Computed values

HSE06 run on SrScCuSSe2 (space group Cmcm), (110) surface, 7.5 Å film finished: ionization potential = 5.39 eV